Zr6CdIn (Pm-3), superlattice period 1 + 1 / r²SCAN (remark: doubtful: the average over energy may be far from the value at the Fermi level itself, and can even change the other way) / electronic density of states near the Fermi level (within about 0.4 eV) 0.884 states/eV per atom
Mo2RhCo (P4/mmm) / r²SCAN+rVV10 / calculated electronic band gap 0.0 eV
BaCaZn2Bi2H2 (Pm), superlattice period 2 + 2 / r²SCAN / E_f -0.6 eV per atom
zeta-phase Ta4C3 / GGA-PBEsol / E_f -0.7 eV per atom